At the rev-vdW-DF2 on r²SCAN+rVV10 geometries level, one HF molecule in non-crystalline As<sub>2</sub>Se<sub>3</sub> (remark: not checked against measurements; a learned potential made the glass) shows an energy of solution at the energetically preferred site (w.r.t. the free gas, negative means bound, median of 5 model cells) of -0.49 eV.
According to rev-vdW-DF2 on r²SCAN+rVV10 geometries, one N2 molecule in non-crystalline Zr<sub>2</sub>Al<sub>2</sub>O<sub>7</sub> (remark: not checked against measurements; a learned potential made the glass; for the intact gas, which may also react with the glass) has an energy of solution at the energetically preferred site (w.r.t. the free gas, negative means bound, median of 5 model cells) of 1.14 eV.